When SrPdSi (P213) is calculated with r²SCAN, the atomic volume is 23.2 Å3/atom.
We ran r²SCAN on Ta5W4Sn (R-3m) and found that its formation enthalpy is -0.05 eV per atom.
When ordered Hf0.5Ti0.5O2 (P-4m2) is calculated with HSE, the atomic volume is 10.4 Å3/atom.
We ran r2SCAN+U on BaV8O20 (P2) and found that its atomic volume is 15.7 Å3/atom.
When K5Th2F13 (Amm2) (gap: HSE06, wavelength: 589, thickness: 500) is calculated with r2SCAN with independent particles and HSE06's gap, at long wavelengths, the static refractive index in the independent-particle approximation is 1.48 and the static birefringence Δn (IPA) is 0.003.
When Zr3V5N4 (Pmm2) is calculated with GGA-PBE, the formation enthalpy is -1.05 eV per atom.
We ran r2SCAN fit to orders on MnCr3O6 (Ibca) (transition: Curie) and found that its mean-field estimate of the Curie point from J_ij fitted to spin-configuration energies is 213 K, its Weiss temperature θ from a fit to spin-configuration energies is 27 K, its width of the magnon spectrum from mapping the energies of magnetic orders onto a spin model is 56 meV and its spin-wave stiffness D from energy mapping is 87 meV Å².
When CsK2P (P-3m1) is calculated with r²SCAN, the density ρ is 2.61 g/cc, the formation energy ΔE_cp relative to the most competing phases is 1 meV atom⁻¹ and the cohesive energy (E_coh) is 1.78 eV per atom.
When WMoReC3 (R3) is calculated with GGA-PBE, the G is 279 GPa and the Young's modulus E is 674 GPa.
When RbAg(NO3)2 (C2) is calculated with r²SCAN, the density ρ is 3.36 g/cc and the formation energy ΔE_cp relative to the most competing phases is 33 meV atom⁻¹.
We ran GGA-PBE on YCo2B6 (Cmmm) and found that its maximum on-site magnetic moment is 0.23 Bohr magnetons, its saturation magnetisation μ_0M_s is 0.07 T, its absolute spin polarisation at the Fermi level is 15 % and its ferromagnetic stabilization energy relative to the lowest competing magnetic order is 0.8 meV per magnetic atom.
We ran r2SCAN+rVV10 on RbAgLa2Se4 (R-3m) and found that its formation enthalpy is -1.77 eV per atom.
When NaLa6OsI12 (R-3) is calculated with r2SCAN+rVV10, the formation enthalpy is -1.55 eV per atom.
When Mn2CrCl6 (Pnnm) is calculated with r2SCAN+U, the maximum on-site magnetic moment is 4.45 Bohr magnetons, the saturation magnetisation μ_0M_s is 0.00 T and the ferromagnetic stabilization energy relative to the lowest competing magnetic order is -22.7 meV per magnetic atom.
When LiNiF3 (R3c) is calculated with r2SCAN+U, the net magnetic moment μ is 0.00 μ_B/atom.
When Na5Al4F17 (Immm) is calculated with r²SCAN, the atomic volume is 12.3 Å3/atom.
When RhNbO4 (Imma) is calculated with DD-r2SCANH with spin-orbit coupling, the lowest direct band-to-band transition energy minus band gap in DD-r2SCANH is 0.03 eV.
When LaIrSi (P4/nmm) is calculated with r2SCAN+rVV10, the density ρ is 9.23 g/cc, the formation energy ΔE_cp relative to the most competing phases is 71 meV atom⁻¹, the cohesive energy (E_coh) is 6.55 eV per atom and the D(E_F) is 0.15 per eV per atom.
When KNi3TeO8 (R-3) (double counting: following, kelvin: 600) is calculated with PBEsol+DMFT at 600 K, the share of the density of states projected onto magnetic ions at the poorer edge of that gap is 46 %.
We ran r²SCAN on CaMgCo2Ni2 (Imm2) and found that its atomic volume is 14.4 Å3/atom.
We ran r²SCAN on LaHf2Zn9 (R-3m) and found that its maximum on-site magnetic moment is 0.44 Bohr magnetons, its saturation magnetisation μ_0M_s is 0.11 T, its absolute spin polarisation at the Fermi level is 17 % and its ferromagnetic stabilization energy relative to the lowest competing magnetic order is 10 meV per magnetic atom.
We ran r2SCAN+rVV10 on CaCuBi (P63mc) and found that its formation enthalpy is -0.57 eV per atom.
We ran PBEsol against the same structure on TaCoGe (Pnma) (compare: structure) and found that its PBEsol energy above the lower-energy polymorph reported for this attempt is 53 meV atom⁻¹.
When RhSn2 (I4/mcm) is calculated with r²SCAN, the net magnetic moment μ is 0.00 μ_B/atom.